## MgZn2Se2S in P3m1, No. 156, bands: hse06, direction: fastest, kelvin: 300, field: 100, length: 50
ensemble Monte Carlo (on r²SCAN's valleys corrected by HSE06) results
maximum electron drift velocity: 1.96 10⁷ cm/s
electric field to reach 90% of the maximum electron drift velocity: 42 kV/cm
field E_peak of maximum electron drift velocity: 53 kV/cm
electron drift velocity reduction from E_peak to 2E_peak: 33 %
electron drift velocity under an applied field of 100 kV/cm: 1.36 10⁷ cm/s
mean electron energy ⟨E⟩ (F = 100 kV/cm): 0.871 eV

## MgCd3Se4 in P-43m, No. 215, bands: hse06, direction: fastest, kelvin: 300, field: 100, length: 50
ensemble Monte Carlo (on r²SCAN's valleys corrected by HSE06) results
maximum electron drift velocity: 1.73 10⁷ cm/s
electron drift velocity under an applied field of 100 kV/cm: 0.96 10⁷ cm/s
electron ⟨v⟩ over the first 50 nm travelled at F = 100 kV/cm: 3.00 10⁷ cm/s

## PbAs2O6 in P-31m, bands: hse06, direction: fastest, kelvin: 300, field: 100, length: 50
ensemble Monte Carlo (on r²SCAN's valleys corrected by HSE06) results
maximum electron drift velocity: 1.68 10⁷ cm/s
electric field to reach 90% of the maximum electron drift velocity: 380 kV/cm
field E_peak of maximum electron drift velocity: 550 kV/cm
electron drift velocity reduction from E_peak to 2E_peak: 30 %
electron drift velocity under an applied field of 100 kV/cm: 0.67 10⁷ cm/s
mean electron energy ⟨E⟩ (F = 100 kV/cm): 0.051 eV

## Li2Cd5SiTe8 in I-4m2, No. 119, bands: hse06, direction: fastest, kelvin: 300, field: 100, length: 50
ensemble Monte Carlo (on r²SCAN's valleys corrected by HSE06) results
maximum electron drift velocity: 0.84 10⁷ cm/s
electric field to reach 90% of the maximum electron drift velocity: 31 kV/cm
electron drift velocity reduction from E_peak to 2E_peak: 16 %
electron drift velocity under an applied field of 100 kV/cm: 0.69 10⁷ cm/s
mean electron energy ⟨E⟩ (F = 100 kV/cm): 0.320 eV
electron ⟨v⟩ over the first 50 nm travelled at F = 100 kV/cm: 1.18 10⁷ cm/s

## BeInAlS4 in I-4, bands: hse06, direction: fastest, kelvin: 300, field: 100, length: 50
ensemble Monte Carlo (on r²SCAN's valleys corrected by HSE06) results
maximum electron drift velocity: 1.08 10⁷ cm/s
electric field to reach 90% of the maximum electron drift velocity: 71 kV/cm
electron drift velocity reduction from E_peak to 2E_peak: 19 %
electron drift velocity under an applied field of 100 kV/cm: 1.07 10⁷ cm/s
mean electron energy ⟨E⟩ (F = 100 kV/cm): 0.096 eV
electron ⟨v⟩ over the first 50 nm travelled at F = 100 kV/cm: 1.06 10⁷ cm/s

## GaP (gallium monophosphide) in P63mc, No. 186, bands: hse06, direction: fastest, kelvin: 300, field: 100, length: 50, screening: 0.0237
ensemble Monte Carlo (on r²SCAN's valleys corrected by HSE06, with an input set by hand) results
remark: with an input chosen by hand
maximum electron drift velocity: 1.16 10⁷ cm/s
electric field to reach 90% of the maximum electron drift velocity: 63 kV/cm
electron drift velocity reduction from E_peak to 2E_peak: 11 %
electron drift velocity under an applied field of 100 kV/cm: 1.15 10⁷ cm/s
mean electron energy ⟨E⟩ (F = 100 kV/cm): 0.147 eV
electron ⟨v⟩ over the first 50 nm travelled at F = 100 kV/cm: 1.26 10⁷ cm/s